Formula, Case, Functional, Remark, Initial-state Bader charge of C (no core hole) [e], "C Bader charge (core-hole state, incl. hole charge) [e]", "Number of electrons gained by the adsorbate on core-hole formation from Bader analysis, which overestimates the charge transfer"
Ir(111) with a quarter monolayer of O adsorbed at fcc hollows in a (2×2) pattern, "C atom (in C4CrO4; bonded to O and Cr, and to 2 Ir of the surface) of reacted Cr(CO)6 (split into C4CrO4 (on Ir), CO2 (with O from the slab, with no bond to the surface) and CO (on Ir)), coverage = 0.98/nm2", r2SCAN on r2SCAN+rVV10 geometries, other products may be lower, 0.65, -0.06, 1.00